DFT results

## lanthanum yttrium oxide (LaYO3) (space group R3c, No. 161), temperature: 300
Boltzmann equation in PET-MAD, on a structure that the potential relaxed and DFT didn't results
mean lattice thermal conductivity at 300 K by the Boltzmann equation in a learned potential: 6.92 W/(m K)
lattice thermal conductivity in its best direction at 300 K by the Boltzmann equation in a learned potential: 7.23 W/(m K)
lattice thermal conductivity in its worst direction at 300 K by the Boltzmann equation in a learned potential: 6.29 W/(m K)
ratio of the best direction's lattice thermal conductivity to the worst's at 300 K by the Boltzmann equation in a learned potential: 1.15
mean lattice thermal conductivity with one isotope of each element at 300 K by the Boltzmann equation in a learned potential: 6.92 W/(m K)
mean width of the phonons, as a share of their frequency, at 300 K by the Boltzmann equation in a learned potential: 2.4 %

## LaY2GaO6 (space group Cmc2_1, No. 36), temperature: 300
Boltzmann equation in PET-MAD, on a structure that the potential relaxed and DFT didn't results
mean lattice thermal conductivity at 300 K by the Boltzmann equation in a learned potential: 3.22 W/(m K)
mean width of the phonons, as a share of their frequency, at 300 K by the Boltzmann equation in a learned potential: 3.0 %